HSE06 gives Y-doped monoclinic Hf$_{0.75}$Zr$_{0.25}$O$_2$ (P21/c) with Y on 12.5% of cation sites and charge-compensating vacancies on 3.12% of O sites (zero stress, one Hf$_{21}$Zr$_7$Y$_4$O$_{62}$ special quasirandom structure (SQS)) (remark: not checked against measurements) a ⟨ε$_∞$⟩ of 4.20.
DD-PBE0 on r2SCAN geometries predicts that molybdenum interstitial in amorphous GeSe (net charge +4, Fermi energy at midgap, cell average over ground-state sites) (remark: not checked against measurements; a learned potential made the glass; charge or spin leaves the guest in some cells) has a dissolution energy with respect to a free Mo atom of -4.05 eV.
r2SCAN-D4//ωB97X-D3(BJ) gives the gas-phase ion-pair formation e⁻ + MgCp(NHtBu) → Mg(NHtBu)⁺ (rearranged) + Cp⁻ + e⁻ (remark: not checked against measurements) a thermochemical threshold at 0 K of 8.39 eV.
ωB97M-V/SMD//B3LYP-D4 predicts that intermediate II of the aqueous-phase, H$_3$PO$_4$-assisted hydrolysis of Si–N in Si(OH)$_3$–N(CH$_3$)SiH$_3$ (SiCN cluster) (3 further explicit waters, etchant at 1 mol/L, associative path; at this point: adduct) has a Si(central)–N(leaving) Wiberg index of 0.41, an IAO atomic charge at the Si centre of 1.85 e and a leaving N atom charge (IAO) of -0.78 e.